Computed values

r2SCAN+rVV10 gives CsTiNbO5 (Pnma) an average volume per atom of 15.2 Å³ per atom.

r²SCAN gives NaMgPtH6 (F-43m) a volumetric mass density of 5.18 g cm⁻³, a cohesive energy of 2.74 eV per atom and an electronic density of states at the Fermi level N(EF) of 0.19 per eV per atom.